1. anatase TiO2(001) with 3.1 HBr per nm² adsorbed on the clean surface, removal of one surface atom as H2O(g), lateral cell area of 1.28 nm²: r²SCAN+rVV10 (remark: not checked against measurements; a rebuilt layer, which a real surface needn't reach; an upper bound; the starting surface has a lower form) removal energy at the easiest site found, with any ligands taken from the surface 1.17 eV
2. amorphous-phase Ti30Al45C25, formed by rapid cooling of the melt: LDA on PBEsol geometries (remark: some light atoms bonded to each other; a learned potential made the glass) total DOS per atom at the Fermi energy 0.50 states/(eV atom)
3. aqueous-phase oxidation of Zn(OH)(H2O)2-TeH (a model cluster for ZnTe) with H2O2 at the Zn-Te bond, stepwise oxidative pathway, 1 M etchant, 3 added explicit waters: ωB97M-V/SMD//B3LYP-D4 (remark: this method missed its lab check; probably too high, as this functional overestimates saddles with a long O-O bond; the metal has fewer neighbors than in many solids, so may react far more easily than its film; the metal may hold too few waters; ωB97M-V's barriers on metals are below measured ones) Δ‡G at 25 °C (greatest increase from the reactants or any preceding local minimum) 97.3 kJ/mol, base-10 logarithm of the per-bond Eyring rate in s⁻¹ at 25 °C and an etchant concentration of 1 mol L⁻¹ -4.3
4. ordered Sc0.125Al0.875N in Cm, Li at an interstitial site, ordered alloy: DD-RSH-CAM d_min(Li–N), q = +1 1.88 angstrom, d_min(Li–N), q = 0 1.82 angstrom
5. the reaction Ir(acac)3* → Ir(acac)2* + acac* on Ir(111) precovered with 7.4 Si per nm², 1.61 nm² cell, acac: acetylacetonate: r²SCAN+rVV10//rev-vdW-DF2 (remark: the same calculation in rev-vdW-DF2 missed its lab check on clean surfaces' barriers; DFT didn't follow the whole path) activation barrier relative to the adsorbed reactant 1.48 eV, transition-state energy referenced to the vapour-phase reactant -1.28 eV
6. P21/c HfO2 with 3.12% of the cations replaced by Y and 3.12% by P, stress-free, Hf30YPO64 SQS supercell, one configuration: r²SCAN (remark: not checked against measurements) smallest pseudocubic lattice constant 5.131 angstrom, intermediate pseudocubic lattice parameter 5.170 angstrom, longest cell edge in the pseudocubic setting 5.352 angstrom
7. zinc-blende SiC (3C, F-43m) containing 7.6×10²⁰ Be atoms/cm³ in place of 1.56% of the Si atoms, periodic impurity array (q = 0), undoped r2SCAN latt. params., site sym. 3m, w/o SOC: TASK on r²SCAN geometries (remark: not checked against measurements; another form is close in energy, and other methods may prefer it; its carriers are neither clearly free nor bound) doped-to-pristine valence band velocity ratio with band folding removed, at the level reached by one hole per dopant 0.87, spectral weight retained by the unfolded valence band at the level one hole per dopant would reach 75 %, Be character of the VB at the one-hole-per-dopant Fermi level 3.6 %, share of the band on the replaced atom before doping, valence band, at the level that one hole per dopant would reach 0.4 %
8. SiC in P63mc, Nb on Si's site at the Si core of the basal 30° Shockley partial, 4H polytype, Burgers vector 1/3⟨1-100⟩, line along ⟨11-20⟩, glide plane (0001), core structure: glide set, with its core atoms paired along the line, one defect per 12.3 Å of line: r²SCAN (remark: this method missed its lab check in Si) defect–dislocation interaction energy, attraction counted as positive, Fermi energy 0.44 eV above the valence band edge 0.78 eV, defect–dislocation interaction energy, attraction counted as positive, Fermi energy 2.44 eV above the valence band edge 1.12 eV
9. Co_4 cluster on α-cristobalite SiO2(101) (4.9 NH2/nm²), most stable structure located, not reacted with the substrate: rev-vdW-DF2 (remark: the same calculation in r2SCAN+rVV10 missed its lab check; may include a change of the surface itself; rests on an intact structure that is metastable against reacting with the surface; the surface is metastable, as it has a lower form) energy gain per atom on clustering of isolated adatoms (positive if clustering is favourable) 0.89 eV, energy required to detach a single atom from the cluster onto the bare surface as an isolated adatom 1.76 eV, formation energy per atom with respect to bulk metal 2.44 eV, energy released per atom on forming the adsorbed cluster from free gas-phase atoms (positive if exothermic) 2.73 eV, splitting energy into 2-atom + 2-atom adsorbed clusters 2.39 eV
10. zircon (O4SiZr), Zr-site La, total spin moment of 2 μB in the +1 charge state and 1 μB in the 0 charge state: r²SCAN (remark: less sure for a partly filled level; one charge would lose its carrier to a band; depends on the cell's size) mass-weighted structural difference ΔQ = (Σ mi ΔR_i²)^½ between charge states +1 and 0 0.35 amu^½ Å, ΔR_max between charge states +1 and 0 0.01 angstrom
11. Ni3Si in Pm-3m, Cu3Au-type (L1_2), tensile loading in the [111] direction, zero transverse and shear stresses: r²SCAN (remark: past the first instability in r2SCAN) transverse strain ε_[1-10] under an applied tensile strain of 10% -1.8 %, transverse strain ε_[1-10] under an applied tensile strain of 12.5% -2.1 %, transverse strain ε_[1-10] under an applied tensile strain of 15% -2.4 %, transverse strain ε_[1-10] under an applied tensile strain of 17.5% -2.7 %, transverse strain ε_[1-10] under an applied tensile strain of 20% -2.9 %, transverse strain ε_[1-10] under an applied tensile strain of 22.5% -3.1 %
12. slab of AlN(0001) passivated with NH2 on ¾ of its uppermost Al atoms and NH3 on the remaining ¼, after one-for-one replacement of NH2 by Br to a coverage of 9.0 Br/nm², reaction NH2(surface) + 1/2 Br2(g) → Br(surface) + 1/2 N2(g) + H2(g), lateral cell area of 1.00 nm²: RPBE//r²SCAN+rVV10 (remark: not checked against measurements; a rebuilt layer, which a real surface needn't reach; the polar slab has an unscreened field) average reaction energy from zero to this coverage -0.16 eV
13. alpha-Al2O3 in R-3c, pair made of O-site C and Al-site Y, charge +3, spin 1/2, about C1 symmetry, nucleus: O with 4 Al at 1.84 to 2.00 Å, 2.57 Å from the atom with the most spin: r²SCAN on HSE06 geometries ¹⁷O CQ 2.73 MHz, spin density integrated over the atom's Voronoi cell 0.032 electrons
14. Cl on O's site in amorphous InGaZnO4 of low density (5.24 g/cm³), at an O site originally bonded to Zn at 1.99 Å, Zn at 2.00 Å, In at 2.05 Å, In at 2.16 Å: HISS (remark: a learned potential made the glass; not checked against measurements; one site in one model; includes a lasting rearrangement of the glass) Fermi level, counted upwards from the conduction band minimum, at which the ion takes two electrons and parts into a neutral O vacancy and a distant ion (charge +1) -0.06 eV
15. amorphous In-Ga-Zn oxide (In:Ga:Zn = 1:3:2), Zn atom (bonded to 4 O; 3.79 Å from the defect) at interstitial H (charge -1; as H on metal; nearest metals Zn at 1.6 Å, Ga at 1.9 Å, Ga at 2.7 Å, Zn at 2.7 Å and Zn at 3.6 Å): r²SCAN (remark: not checked against measurements; a learned potential made the glass; usually not the lowest form at this charge; without the cell's charged background, about 0.2 eV higher per unit of positive charge; with the core hole its sign may differ) initial-state Zn 1s core-level binding energy shift relative to the Zn average in the defect-free film -0.17 eV, initial-state Zn 1s core-level shift (CLS) from the same atom's binding energy in the pristine structure -0.04 eV
16. Zn segregated to the coincidence interface between Ru(0001) and N-terminated wurtzite AlN(000-1), area per solute 0.76 nm², supercell with 4:3 surface cells, rotation angle 30°, in-plane strains in AlN of 0.5% and 0.5%: r²SCAN (remark: this method missed its lab check; an idealized interface, with no sites tried inside the AlN) change in Griffith work of interfacial separation per solute atom (Rice-Wang, negative if embrittling), solute on the ruthenium fracture surface -0.55 eV, change in ideal work of separation per area, solute remaining on the Ru surface -0.12 J/m^2